Computed values

triclinic ordered Mg₀.₅Zn₀.₅H₂SeO₅ in No. 2
functional: MACE-MPA-0 (machine-learned potential)
K_0: 49 GPa

monoclinic ordered Bi₂Se₀.₅S₂Te₀.₅ in No. 8
functional: DFT-LDA
directional harmonic mean hole mass ⟨1/m_h*⟩⁻¹: 0.230 m_0

MgAg2, (001) film, about 10 Å thick ({0001} on the underlying hexagonal axes), with Sn for the outermost Ag
functional: DFT (PBEsol)
workfunction: 3.86 eV

stishovite (silica) in No. 136, neutral point defect V_Si, 24 atoms per supercell
functional: DFT (PBEsol)
mean radial shift ⟨Δr⟩ of the defect's first neighbours (negative if inward): 0.107 Å
maximum atomic displacement in the host lattice: 0.136 Å

ordered Hf₀.₅Zr₀.₅Se₂, neutral point defect Zr_Hf in a sheet, 36 atoms per supercell
functional: DFT (PBEsol)
IP: 5.49 eV

orthorhombic Hf1 Si6 Ta2 in No. 21, (001) face, film thickness 13.3 Å
functional: MACE-MPA-0 (machine-learned potential)
surface formation energy: 1.95 J/m2

rhombohedral Al1 Co1 O3 in No. 148
functional: DFT (PBE)
remark: doubtful: it includes the strain energy of another functional's geometry
E_form: -1.94 eV/atom

demicheleite-(Cl) (bismuth sulfochloride)
functional: HSE06@PBE
calculated E_gap: 2.41 eV
measured: band gap 1.89 eV (SbSI type)